Within r2SCAN+rVV10, (0001)-oriented wurtzite Al0.86Sc0.14N between short-circuited (110)-oriented MoSi2 electrodes (8 cation planes thick, ordered alloy with zigzag chains of the rarer cation, tetragonal MoSi2 strained to fit the film, abrupt single-domain model) (remark: not checked against measurements; the electrode is strained by up to 7.5%; an electrode reconstructed) is found to have an out-of-plane polarization ratio P_mid-film/P_bulk of 101 %.

Within r2SCAN+rVV10, the short-circuited W(110)/Pca2_1-ZrO2(001)/W(110) heterostructure (ferroelectric thickness 10 cation layers, mismatch strain applied to the bcc W metal, abrupt junctions, one domain, P referred to centrosymmetric cubic fluorite) (remark: not checked against measurements) is found to have an out-of-plane polarization ratio P_mid-film/P_bulk of 104 %.

Within r2SCAN+rVV10, a shorted capacitor of wurtzite Al0.67Sc0.33N (0001) between a molybdenum (110) bottom electrode and an aluminum (111) top electrode (8 cation planes thick, ordered alloy with zigzag chains of the rarer cation, bcc Mo and fcc Al strained to fit the film, abrupt single-domain model, polarized toward the top interface) (remark: not checked against measurements) is found to have an out-of-plane polarization ratio P_mid-film/P_bulk of 101 %.

Within r2SCAN+rVV10, the short-circuited TaN(111)/Pca2_1-Hf0.5Zr0.5O2(001)/TaN(111) heterostructure with each electrode terminated by its Ta plane (single-domain ordered-alloy slab with 10 cation planes, rock-salt-structured TaN strained to match it, abrupt contacts, P = 0 for cubic fluorite) (remark: not checked against measurements; an electrode reconstructed) is found to have an out-of-plane polarization ratio P_mid-film/P_bulk of 110 %.